Calculated properties

- D513 Ni2Al3(11-20) with one adsorbed H atom per cell, 135 Å² surface cell: r2SCAN (remark: not checked against measurements) fraction of reflected electrons that keep their in-plane wavevector 0.92, fraction of electrons reflected into another band 0.16
- single H adatom per surface supercell on Al-terminated θ-phase CuAl2(110), cut with its top layer 1.35 Å above the next (Al) layer, termination variant 1, 163 Å² surface cell: r2SCAN (remark: not checked against measurements) fraction of reflected electrons that keep their in-plane wavevector 0.93, fraction of electrons reflected into another band 0.19
- D022 Al3Hf(112) under a thin melt-quenched SiO2 layer, layer of 39 atoms per nm², mean of 2 samples, 116 Å² surface cell: r2SCAN (remark: not checked against measurements; a learned potential made the layer) fraction of reflected electrons that keep their in-plane wavevector 0.45, fraction of electrons reflected into another band 0.36
- C54 TiSi2(001) with one surface Si vacancy per cell, 157 Å² surface cell, with a the shortest axis and c the longest: r2SCAN (remark: not checked against measurements; the bare face reconstructs in this cell; includes a change of the whole surface's reconstruction) fraction of reflected electrons that keep their in-plane wavevector 0.62, fraction of electrons reflected into another band 0.35